[r2SCAN+rVV10] NiAl(110) (clean surface), surface Ni atom (bonded to 6 Al and 4 Ni, and to W of the adsorbate; 0.2 Å below the adsorbate-free surface's top heavy atom) beside reacted WF6 (split into F5W (on Al and Ni) and F (on Al)), coverage 1.08 per nm² (remark: other products may be lower): minimum Ni–Al bond length = 2.40 Å, maximum Ni–Al bond length = 2.60 Å, smallest bonded Ni–Ni distance = 2.71 Å, longest Ni–Ni bond length = 2.99 Å, interatomic distance of the Ni-W bond (substrate to adsorbate) = 2.28 Å